First-principles data

crystal, space group, case, theory, average DOS within approximately ±0.2 eV of the Fermi level [states/eV per atom], strain energy per atom [meV atom⁻¹], avg. in-plane stress (+ = tension) [GPa]
orthorhombic Ir1 Pd1 Si2, "Pmn21, No. 31", under biaxial strain of -1.5% in the (001) plane, DFT-r2SCAN, 0.160, 7.517, -5.605